First-principles data

Crystal & System & Theory & Remark & QCC C_Q for In-115 [MHz] & Quadrupolar asymmetry \\
\hline
amorphous InGaZnO4 of low density (5.24 g/cm³) & In atom (bonded to 6 O; 3.74 Å from the defect) at an O vacancy holding one H (charge -1; as H on metal; the missing O was bonded to 1 In, 1 Ga and 1 Zn; nearest metals In at 1.5 Å, Ga at 1.7 Å, Zn at 1.9 Å, Zn at 3.4 Å and Zn at 3.4 Å) & r²SCAN & such values missed their lab check, which had only other elements; a learned potential made the glass; metals trap two of the electrons, and in HSE06 such forms are almost never as stable as charge +1 & 165 & 0.71 \\